First-principles data

[r2SCAN+rVV10 with HSE06 band edges] BaAg5(0001) [P6/mmm]/CdS(11-20) [P63mc] interface (remark: this method failed a lab check: a barrier's change between two metals on one substrate): electron barrier = 0.35 eV, hole barrier = 1.84 eV
[r2SCAN with hybrid band edges] amorphous LaScO3 on 4H-SiC (remark: a learned potential made the glass; this method failed a lab check: barrier for electrons): electron barrier = 0.03 eV
[r2SCAN with HSE06 band edges] MgY/4H-SiC(000-1) (remark: this method failed its lab check): electron barrier = 1.79 eV, hole barrier = 1.35 eV
[r2SCAN+rVV10 with HSE06 band edges] ML MoSi2N4 contacted by Pt(100) (remark: this method failed a lab check: a barrier's change between two contacts, against spectra): electron barrier = 1.269 eV, hole barrier = 1.108 eV
[r2SCAN+rVV10 with HSE06 band edges] Os(0001) [P63/mmc]/RuAl2(001) [Fddd] interface (remark: this method failed a lab check: a barrier's change between two metals on one substrate): electron barrier = 0.96 eV, hole barrier = -0.37 eV
[DFT-r2SCAN] C in place of Si at the interface of NiSi2(111) on Si(111), type B, 1.95×10¹⁴ per cm² (remark: another sort of site lies lower; a lone dopant may differ; an idealized interface; this method failed its lab check): electron barrier = 0.68 eV, hole barrier = 0.10 eV
[r2SCAN with HSE06 band edges] Hf2Ga/AlGaN2(10-10) (remark: this method failed its lab check): electron barrier = 1.13 eV, hole barrier = 3.05 eV
[r2SCAN with HSE06 band edges] Zr6FeAl2/6H-SiC(0001) (remark: this method failed its lab check): electron barrier = 0.73 eV, hole barrier = 2.18 eV
[r2SCAN+rVV10 with HSE06 band edges] RuAl(110)/ScPO4(100): electron barrier = 2.19 eV
[r2SCAN with HSE06 band edges] LaPt5 on Si(111) (remark: this method failed its lab check): electron barrier = 0.73 eV, hole barrier = 0.39 eV
[r2SCAN with HSE06 band edges] VPd2/4H-SiC(000-1) (remark: this method failed its lab check): electron barrier = 1.29 eV, hole barrier = 1.84 eV
[r2SCAN with HSE06 band edges] Ta2Ni/SiGe(001) (remark: this method failed its lab check): electron barrier = 0.66 eV, hole barrier = 0.38 eV